crystal; theory; remark; aluminum-iodine distance in the activated complex (bond being broken) [Å]; ν_imag of the transition state (magnitude, slab frozen) [cm⁻¹]; net QTAIM charge on the adsorbate in the transition state [e]; ΔZPE‡ (forward) [eV]
*AlI3 → *AlI2 + *I on the Al/Co-terminated CoAl(110) facet; rev-vdW-DF2; it probably has a faster way to split; 3.51; 18; 0.02; -0.01
AlH2I* dissociation to AlH2* + I* on the (110) face of the γ phase of TiAl, Al-terminated; rev-vdW-DF2; -; 3.33; 32; -1.22; -0.04
elementary step AlH(CH3)I* + * → AlH(CH3)* + I* on Al3Ta(110) with Al termination; rev-vdW-DF2; -; 3.25; 28; -0.93; 0.00